Computed values

Formula  Space group  Method  Remark  Mean electron effective mass [m_e]
CuNO3  R-3c  HSE06  doubtful  3.95
LiSbSr  P-6m2  r2SCAN  -  0.61
CaO2Sr  I4_1/amd  SOGGA11  -  0.58
Ga6InP7  R3m  r2SCAN+D4  doubtful  0.21
CuGa3P2Se2  P-4m2  PBEsol  -  0.07
AgHgLiSiTe4  I-4  r2SCAN  -  0.12
Li2NaS2Se2V  Cmm2  LDA  -  1.92
AsO4Sb  I4_1/a  BEEF-vdW  -  0.59
Br5PRb2  I4mm  BLYP+D3(BJ)  -  0.62
AcLaS4Tl2  P2/m  PBEsol  doubtful  1.42
GeH6K2Si  Pm  PBEsol  -  0.86
BaPtSe6  P-1  r2SCAN  doubtful  0.51